HSEsol gives a tetragonal Pt4Ni5(100) slab [No. 139] (15.6 Å thick layer) (remark: doubtful: the cells may be in different spin or electronic states, so their differences needn't come from the stated change) a density of states within about 0.2 eV of the Fermi energy of 0.248 states/eV per atom, a spin polarization near EF of -9.11 % and a largest local magnetic moment (spin contribution) of 1.297 μ_B.
r2SCAN predicts that orthorhombic Ru3Ga2Al [No. 65] has a density of states within about 0.2 eV of the Fermi energy of 0.815 states/eV per atom.
HISS predicts that the (110) surface of SrLa4Ag5 [P4/mmm] (8.0 Å film) has a density of states within about 0.2 eV of the Fermi energy of 0.762 states/eV per atom.
r²SCAN+rVV10+SOC predicts that an orthorhombic HfCoSi(001) slab [No. 62] (3.5 Å thick layer) has a density of states within about 0.2 eV of the Fermi energy of 0.806 states/eV per atom.
PBEsol gives a tetragonal Ba2Ag2CoO2Se2(100) slab [No. 139] (4.0 Å thick layer) a density of states within about 0.2 eV of the Fermi energy of 0.360 states/eV per atom, a spin polarization near EF of -71.87 % and a largest local magnetic moment (spin contribution) of 2.239 μ_B.
r2SCAN gives hexagonal Zr2Se [No. 194] a density of states within about 0.2 eV of the Fermi energy of 0.520 states/eV per atom.
PBEsol predicts that a hexagonal Sc2Co3Al(10-10) slab [No. 194] (13.0 Å thick layer) (remark: doubtful: the cells may be in different spin or electronic states, so their differences needn't come from the stated change) has a density of states within about 0.2 eV of the Fermi energy of 1.208 states/eV per atom and a spin polarization near EF of -25.34 %.
PBEsol gives the (100) surface of USiSe [I4/mmm] (5.8 Å film) a density of states within about 0.2 eV of the Fermi energy of 2.118 states/eV per atom, a spin polarization near EF of 77.84 % and a largest local magnetic moment (spin contribution) of 1.874 μ_B.
r²SCAN+D4 gives monoclinic AsP [No. 11] a density of states within about 0.2 eV of the Fermi energy of 0.059 states/eV per atom.
HSE06 predicts that a monoclinic Ca2W2N5(001) slab [No. 12] (5.7 Å thick layer) has a density of states within about 0.2 eV of the Fermi energy of 0.226 states/eV per atom.
r2SCAN gives a rhombohedral HfPd4Al3(11-20) slab [No. 166] (4.4 Å thick layer) a density of states within about 0.2 eV of the Fermi energy of 0.567 states/eV per atom.
WC predicts that the (0001) surface of CoNi2 [P-3m1] (12.0 Å film) has a density of states within about 0.2 eV of the Fermi energy of 1.262 states/eV per atom, a spin polarization near EF of -74.65 % and a largest local magnetic moment (spin contribution) of 1.696 μ_B.
SOGGA predicts that a monoclinic In5Se(010) slab [No. 8] (7.7 Å thick layer) (remark: doubtful: the cells may differ in a second way, such as a distortion that only some of them made, so their differences needn't come from the stated change) has a density of states within about 0.2 eV of the Fermi energy of 0.324 states/eV per atom.
HSE06 gives an orthorhombic Au3Ga2Al(001) slab [No. 59] (10.5 Å thick layer) a density of states within about 0.2 eV of the Fermi energy of 0.225 states/eV per atom.
PBEsol gives a tetragonal Ta5Nb4Pd(101) slab [No. 123] (12.8 Å thick layer) a density of states within about 0.2 eV of the Fermi energy of 0.992 states/eV per atom.
r2SCAN predicts that the (010) surface of Ni2Zr3Ge4 [C2/m] (4.0 Å film) has a density of states within about 0.2 eV of the Fermi energy of 0.247 states/eV per atom.
HSE06 predicts that a (100) slab of LaIrAl3 (thickness ~9 Å, In replacing the outermost Al atoms) (remark: doubtful) has a density of states within about 0.2 eV of the Fermi energy of 0.530 states/eV per atom.
r2SCAN gives the (010) surface of YHfNi2Al4 [Amm2] (6.1 Å film) a density of states within about 0.2 eV of the Fermi energy of 0.724 states/eV per atom.
HISS gives a (110) slab of HfZrAg2 (with a thickness of about 7 Å) a density of states within about 0.2 eV of the Fermi energy of 0.633 states/eV per atom.
LDA gives an orthorhombic Fe3Ni4(001) slab [No. 71] (8.7 Å thick layer) a density of states within about 0.2 eV of the Fermi energy of 1.060 states/eV per atom, a spin polarization near EF of -69.11 % and a largest local magnetic moment (spin contribution) of 2.605 μ_B.
PBEsol gives hexagonal Ca3CuIn3Si2 [No. 189] a density of states within about 0.2 eV of the Fermi energy of 0.256 states/eV per atom, a modulus of rigidity (Hill average) of 42.45 GPa, a Young's modulus (Voigt–Reuss–Hill average) of 103.0 GPa, a c11 of 110.5 GPa, a c12 of 39.53 GPa and a c13 of 31.24 GPa.
r2SCAN predicts that a monoclinic Hf2Ni3Cu4(001) slab [No. 12] (18.1 Å thick layer) has a density of states within about 0.2 eV of the Fermi energy of 0.491 states/eV per atom.
r2SCAN predicts that a tetragonal TiW4(110) slab [No. 87] (5.0 Å thick layer) has a density of states within about 0.2 eV of the Fermi energy of 0.882 states/eV per atom.
MS1 predicts that monoclinic Sr2In3Bi2 [No. 12] has a density of states within about 0.2 eV of the Fermi energy of 0.462 states/eV per atom.